Rb₄Li₄SeSTe₂ (I4mm) by HSE06 hybrid DFT (remark: doubtful: it includes the strain energy of another functional's geometry) => ΔE_mix vs. P4mm Rb₂Li₂SeTe and P4mm Rb₂Li₂STe -0.477 meV/atom